Calculated properties

Compound  Symmetry  Functional  Result  experimental value
Sr3BAsO3  P63/mmc  MACE-MPA-0 (machine-learned potential)  single-crystal elastic constant C44 32.71 GPa  -
TaNiAl2 intermetallic  I4/mmm  PET-OMat-S (machine-learned potential)  single-crystal elastic constant C44 33.07 GPa; Poisson's ratio from the Hill-averaged bulk and shear moduli 0.408; polycrystalline P-wave velocity 4.627 km s⁻¹; transverse elastic wave velocity in the polycrystal 1.827 km s⁻¹; ΘD (elastic) 250.8 K  -
fluorite-type cobalt disilicide  Fm-3m  r2SCAN  single-crystal elastic constant C44 98.39 GPa; Poisson's ratio from the Hill-averaged bulk and shear moduli 0.330; polycrystalline P-wave velocity 7.678 km s⁻¹; transverse elastic wave velocity in the polycrystal 3.868 km s⁻¹; ΘD (elastic) 554.5 K  C44 84 GPa (single crystal, 298 K, ultrasonic), Debye temperature 510 K
PdCoPt3Ni3 intermetallic  P-4m2  SevenNet-l3i5 (machine-learned potential)  single-crystal elastic constant C44 109.6 GPa  -